[r2SCAN+rVV10] Cu₂AgAl₃ (P4/mmm): average DOS within approximately ±0.2 eV of the Fermi level = 0.312 states/eV per atom, isotropically averaged Drude plasma energy = 7.383 eV, ωp (basal plane) = 7.393 eV, bulk resistivity × MFP, directional mean = 9.304 10⁻¹⁶ Ω m², in-plane ρ0 × λ (⊥ c) = 9.160 10⁻¹⁶ Ω m²
[r²SCAN] Fe2CoPd3 (P2/m): average DOS within approximately ±0.2 eV of the Fermi level = 0.595 states/eV per atom, spin polarization near the Fermi level = -60.31 %, max. atomic spin moment ms = 3.333 μB
[GFN1-xTB (tight binding)] Ge₂Si (Imm2), -4.5% axial strain in the [001] direction: V/N = 23.2 Å³/atom
[r²SCAN] CdZn₅S₆ (P4̄m2): lowest zone-center optical phonon frequency (negative if imaginary) = 47.35 cm-1, average κL at 300 K = 13.91 W/mK, phonon thermal conductivity κph in the plane normal to c at 300 K = 15.71 W/mK, κL along the c axis at 300 K = 10.32 W/mK, lattice thermal conductivity (κxx + κyy + κzz)/3 at 300 K with one isotope per element = 14.78 W/mK
[HSE06] In5AlP4As2 (P3m1), +2.4% biaxial strain in the (0001) plane, other dimensions held: lowest zone-center optical phonon frequency (negative if imaginary) = 34.85 cm-1
[MACE-MPA-0 (machine-learned potential)] Sc₂Zr₂Au (I4/mmm) (remark: without LO-TO splitting): maximum zone-center phonon frequency (no LO-TO splitting) = 167 cm-1
[PBEsol+SOC] NbMoCu₆ (P4/mmm), at the lattice parameters of NbMoAl₆: average DOS within approximately ±0.2 eV of the Fermi level = 1.127 states/eV per atom, max. atomic spin moment ms = 1.306 μB, maximum absolute site-resolved orbital moment m_orb = 0.015 μB
[r2SCAN+D3(BJ)-ATM] Cs₂Ag₂Cd₂Te₃Se (C2) (remark: without LO-TO splitting): maximum zone-center phonon frequency (no LO-TO splitting) = 159 cm-1
[r²SCAN] LuInTe₂ (R3m): V/N = 33.3 Å³/atom
[SCAN+rVV10] ZrMoTe4 (Pmmn): V/N = 27.5 Å³/atom
[HSE06] MgZnSSe (Pmm2), (001) in-plane biaxial strain of -1%: calculated Eg = 3.16 eV
[PET-MAD-S 1.6 (machine-learned potential)] SnGe₅ (Imm2), (010) in-plane biaxial strain of +4.5%: strain energy = 33.88 meV/atom, average in-plane stress (tensile positive) = 4.691 GPa
[PBEsol] RbCl₃ (R3̄m) (remark: doubtful): reciprocal of the direction-averaged inverse hole effective mass = 2.178 m0
[r2SCAN+D3(BJ)] WMo₃SSe₇ (P3m1), P = 4.5 GPa: ΔV/V0 = -7.114 %
[LDA] MoSn₂Se₆ (C2/m): average DOS within approximately ±0.2 eV of the Fermi level = 0.459 states/eV per atom, max. atomic spin moment ms = 0.000 μB, spin polarization near the Fermi level = 21.01 %
[TPSS] Ba₃Sr (P4/mmm): mean Fermi speed = 2.628 10⁵ m/s